DFT results

r2SCAN meta-GGA predicts that orthorhombic FeGeOS in Pca2_1 (T = 300 K) has a phononic part of the thermal conductivity of 2.2 W/mK, an isotopically pure κ_ph of 2.2 W/mK, a lattice thermal conductivity κ_L for 100 nm grains of 1.7 W/mK, a lattice thermal diffusivity α_L of 1.0 mm²/s, a C_V per unit volume of 2.11 MJ/(m³ K) and a heat-capacity-weighted anharmonic phonon linewidth as a percentage of frequency of 3.5.
r2SCAN meta-GGA gives monoclinic Zn2MoO4(TeO3) in P2_1 (remark: signs depend on the cell's orientation) a piezoelectric charge constant (d34) of 6.3 pC/N and a piezoelectric charge constant (d36) of 3.9 pC/N.
r2SCAN meta-GGA gives hexagonal BaAlGe in P-6m2 an average linear coefficient of thermal expansion (CTE) at 100 K of 15.8 ×10⁻⁶ K⁻¹, an average linear coefficient of thermal expansion (CTE) at 200 K of 18.5 ×10⁻⁶ K⁻¹, an average linear coefficient of thermal expansion (CTE) at 300 K of 19.3 ×10⁻⁶ K⁻¹ and an average linear coefficient of thermal expansion (CTE) at 400 K of 19.6 ×10⁻⁶ K⁻¹.
r²SCAN+rVV10 predicts that monoclinic K2MgSn2S6 in C2/m has a one-dimensional r.m.s. amplitude of vibration of potassium atoms at 0 K of 0.064 angstrom, a one-dimensional r.m.s. amplitude of vibration of magnesium atoms at 0 K of 0.060 angstrom, a one-dimensional r.m.s. amplitude of vibration of tin atoms at 0 K of 0.038 angstrom and a one-dimensional r.m.s. amplitude of vibration of sulfur atoms at 0 K of 0.052 angstrom.
r²SCAN+U predicts that monoclinic Ti4V2O9 in Cc has a hull distance of 9 meV/atom and a density of 4.58 g/cm³.
r2SCAN meta-GGA gives tetragonal Co2B in I4/mcm (T = 600 K) a cubic anharmonicity of the forces at classical thermal amplitudes as a percentage of the harmonic term of 20, a % of heat-carrying phonon scattering from 4ph processes of 19 and a Wigner coherence term as a percentage of total κ_L of 4.
r²SCAN + SOC gives holes in monoclinic Cu2HgSiTeS3 in Cm (remark: The undoped crystal's own electrons and holes change the coefficient by 10 μV/K or more up to 10¹⁸ per cm³ at 600 K and up to 10¹⁹ at 900 K, and the second set's often at heavier doping and lower temperature too. Those values, of which some even have their sign reversed, hang on the gap, and on giving electrons and holes the same relaxation time. r2SCAN usually makes a gap too narrow. HSE06 gives these bands a gap of 1.21 eV) a thermoelectric power at 900 K and a carrier density of 1e+18 cm⁻³ of -165 μV K⁻¹, a thermoelectric power at 900 K and a carrier density of 1e+19 cm⁻³ of 156 μV K⁻¹, a thermoelectric power at 900 K and a carrier density of 1e+20 cm⁻³ of 351 μV K⁻¹ and a thermoelectric power at 900 K and a carrier density of 1e+21 cm⁻³ of 174 μV K⁻¹.
r2SCAN meta-GGA gives Pb3ZrTi2O9 in Cm a Fröhlich effective mass for holes of 0.62 m_0 and an electron effective mass in the Fröhlich model of 1.3 m_0.
HSE06 + SOC predicts that monoclinic SrCuSbTe3 in P2_1/m has a thermopower S (undoped, T = 600 K) of -384 μV K⁻¹ and a thermopower S (undoped, T = 900 K) of -238 μV K⁻¹.
r2SCAN meta-GGA gives SrRh2Ge2 in I4/mmm a pressure coefficient of the highest-frequency mode of 2.9 cm-1/GPa, a −∂ln ν/∂ln V for the topmost phonon mode of 0.94, a minimum mode Grüneisen parameter γ_min (ω ≥ 50 cm-1) of 0.9 and a bulk modulus (K) of 84 GPa.
r2SCAN meta-GGA gives Li4Al3Ge3O12Br in P-43n a high-frequency dielectric constant of 2.56, a phonon contribution to the static permittivity of 2.78, a RI of 1.60, a birefringence of 0.000, an optical reflectivity at photon energies below E_g of 0.053 and an α_e of 26.4 Å³ per formula unit.
r2SCAN meta-GGA predicts that rhombohedral AuRhS2 in R-3m (T = 300 K) has a cubic anharmonicity of the forces at classical thermal amplitudes as a percentage of the harmonic term of 14, a % of heat-carrying phonon scattering from 4ph processes of 22 and a Wigner coherence term as a percentage of total κ_L of 0.00.
HSE06 + SOC gives holes in TlH2PO3 in Pna21 a thermoelectric power at 300 K and a carrier density of 1e+18 cm⁻³ of 655 μV K⁻¹, a thermoelectric power at 300 K and a carrier density of 1e+19 cm⁻³ of 457 μV K⁻¹, a thermoelectric power at 300 K and a carrier density of 1e+20 cm⁻³ of 259 μV K⁻¹ and a thermoelectric power at 300 K and a carrier density of 1e+21 cm⁻³ of 80 μV K⁻¹.
r2SCAN meta-GGA gives CaAg2 in Imma a total e–ph coupling constant of 0.19, a percentage of the electron-phonon coupling constant λ from the three lowest branches of 39 %, a superconducting transition temperature of 0.00 K, a superconducting critical temperature T_c (anisotropic calculation) of 0.00 K, an electronic specific heat coefficient γ including electron-phonon enhancement of 2.9 mJ/(K² mol of formula units) and a spin-summed Fermi-level DOS of 0.34 per eV per atom.
HSE06 + SOC predicts that electrons in triclinic Li2W2O7 in P-1 (remark: The electrons are so heavy that they may hop rather than move in bands, which the calculation assumes) has a thermoelectric power at 900 K and a carrier density of 1e+18 cm⁻³ of -782 μV K⁻¹, a thermoelectric power at 900 K and a carrier density of 1e+19 cm⁻³ of -584 μV K⁻¹, a thermoelectric power at 900 K and a carrier density of 1e+20 cm⁻³ of -385 μV K⁻¹ and a thermoelectric power at 900 K and a carrier density of 1e+21 cm⁻³ of -185 μV K⁻¹.
r²SCAN and r²SCAN+rVV10 gives hexagonal BiTeCl in P6_3mc a refractive index n_⊥ for polarisation normal to c of 3.128 and a n (E ∥ c) of 2.317.